formula; case; method; remark; energy of the final state relative to the neutral passivated site alone and an electron at the conduction edge of Si0.5Ge0.5 [eV]
SiO2 on fully strained Si0.5Ge0.5(001) (a_∥ = a_Si); Si dangling bond (backed by two Si and one Ge, a model of the Pb1 centre) near the interface, 1.0 Å into the Si0.5Ge0.5 from interface 1, total charge -1, reaction: Si-H → H in one of that atom's back bonds; DFT-r2SCAN; "one path at one site in one model; the bonds that change differ from those named; the same calculation in HSE06 missed its lab check"; 2.08